Hf3TiS8 in P2/m, monoclinic, ε_biax = +1.5% in the (001) plane by GLLB-SC (remark: doubtful) → conduction-band effective mass 0.83 m₀
PbGeSiO6 in P2, monoclinic by SCAN → conduction-band effective mass 0.71 m₀
In2AsAlN4 in I-4 by PBEsol (remark: doubtful: the gap is so narrow that the bands may be inverted) → conduction-band effective mass 0.55 m₀
Mg3Zn5O8 in Pm, monoclinic by PBE → conduction-band effective mass 0.25 m₀
Hf2TiSiO8 in I-4m2, tetragonal by LAK → conduction-band effective mass 1.77 m₀
ScTaO4 (scandium orthotantalate) in Pnc2, orthorhombic by PBEsol → conduction-band effective mass 1.38 m₀
LiICl2 in R-3m, rhombohedral by LDA → conduction-band effective mass 1.20 m₀
In2AlP3 in P3m1, on the lattice of In2AlAs3 by PBEsol → conduction-band effective mass 0.05 m₀
HfZrO4 (hafnium zirconate) in Pmmn, orthorhombic, ε_biax = +1.5% in the (001) plane, all other strains zero by PBEsol → conduction-band effective mass 0.87 m₀
LaYSc2O6 in R32, rhombohedral, pressurized to 8 GPa by PBE → conduction-band effective mass 0.88 m₀
Ge2In2O5 in P-3m1 by LDA (remark: doubtful: the gap is so narrow that the bands may be inverted) → conduction-band effective mass 0.15 m₀
HfSi2N4 in P2_1/m, monoclinic by GFN1-xTB (tight binding) (remark: doubtful) → conduction-band effective mass 5.14 m₀
Ba3BPO7 in P63mc by r2SCAN → conduction-band effective mass 0.67 m₀
InAlO3 in Cm, monoclinic by PBE → conduction-band effective mass 0.26 m₀
Sc2SrSnO6 in R3, rhombohedral by PBE → conduction-band effective mass 0.54 m₀
Pb3ZrF10 in Pmmm, orthorhombic by PBE → conduction-band effective mass 0.47 m₀
Zn3SSe2 in Cmc21, -3% biaxial strain in the (100) plane by PBE → conduction-band effective mass 0.13 m₀
InAlN2 in P3m1, +3.6% shear strain between [1-100] and [0001] by PBE (remark: doubtful: the gap is so narrow that the bands may be inverted) → conduction-band effective mass 0.12 m₀
BaSrZrPbO6 in F-43m, cubic by LAK → conduction-band effective mass 0.37 m₀
alpha-gallium(III) phosphate, ε_biax = +3.6% in the (0001) plane, all other strains zero by LDA → conduction-band effective mass 0.50 m₀
SnSe, sheet by PBEsol (remark: doubtful) → conduction-band effective mass 0.09 m₀
zincospiroffite (Zn2Te3O8), ε_biax = +3% in the (001) plane, all other strains zero by LAK → conduction-band effective mass 1.05 m₀
GaAlO3 in R3m, rhombohedral, ε_biax = +1% in the (0001) plane by TPSS → conduction-band effective mass 0.30 m₀
TiSiC2 in P3m1, trigonal by SCAN (remark: doubtful) → conduction-band effective mass 0.95 m₀
SnPt2S2Te3Se, 2D sheet, uniaxial strain of +1.2% parallel to the shortest primitive vector by r2SCAN → conduction-band effective mass 1.29 m₀
ScInAlGaO6 in R3, -1.5% biaxial strain in the (0001) plane by vdW-DF → conduction-band effective mass 0.37 m₀
In2Ga2PSbAs2 in C2, at 6 GPa by PBE → conduction-band effective mass 0.03 m₀
Sr2TiGeO6 in Fm-3m, cubic, using the Sr2HfGeO6 cell parameters by LDA → conduction-band effective mass 0.46 m₀
Ge3In2O6 in I4/mmm, tetragonal by PBEsol → conduction-band effective mass 0.52 m₀
Mg3ZnS4 in C2/m, monoclinic, ε_biax = -2.4% in the (010) plane by LAK (remark: doubtful) → conduction-band effective mass 0.36 m₀
PbSi4C5 in I-4, tetragonal by PBEsol → conduction-band effective mass 0.34 m₀
Cd3ZnCl8, 2D sheet by r2SCAN → conduction-band effective mass 0.45 m₀